Mn$_{2}$RhI$_{6}$ (No. 12) was studied in HSE, where its calculated min. direct gap equals 1.08 eV.

Ag$_{2}$(O$_{2}$)F$_{3}$ (No. 2) was studied in HSE, where its calculated min. direct gap equals 0.33 eV.

Within HSE, Cs2Ca2NpO6 (C2/m) is found to have a calculated min. direct gap of 4.25 eV.

TlLaGeS4 (P21/m) was studied in HSE, where its calculated min. direct gap equals 3.05 eV, its calculated band gap including spin-orbit coupling equals 2.84 eV and its calculated lowest direct bandgap including spin-orbit interaction equals 2.99 eV.

Within HSE, Ti$_{5}$Se$_{8}$ (No. 12) is found to have a calculated min. direct gap of 0.48 eV.

Ca$_{2}$Zr$_{7}$O$_{16}$ (No. 148) was studied in HSE, where its calculated min. direct gap equals 5.62 eV and its calculated band gap including spin-orbit coupling equals 5.49 eV.

Pb$_{2}$MgPuO$_{8}$ (No. 65) was studied in HSE, where its calculated min. direct gap equals 2.79 eV.

Within r2SCAN+rVV10, CsKSiOSe$_{2}$ (No. 2) is found to have a calculated min. direct gap of 3.45 eV.